Calculated properties

crystal  space group  theory  remark  result
Pt4VMnTi2  Cmmm  r2SCAN meta-GGA  -  softest optical mode frequency at q = 0 (negative if unstable) 83.61 cm⁻¹
ordered Sn0.75Ge0.25Te  Pm-3m  MACE-MPA-0 (machine-learned potential)  -  cell volume per atom 31.3 Å³/atom
ZrHfCa2P4  P2/m  r2SCAN meta-GGA  -  DOS within ~0.2 eV of EF 0.103 states/eV per atom; Hill shear modulus 60.42 GPa; E_Hill 147.1 GPa; isotropic Poisson ratio (VRH) 0.217; longitudinal wave velocity of the polycrystalline aggregate 5.993 km/s; transverse wave speed cT in a polycrystalline solid 3.602 km/s
AgI3  R-3m  DFT (PBEsol)  without LO-TO splitting  ω_max(Γ) 134 cm⁻¹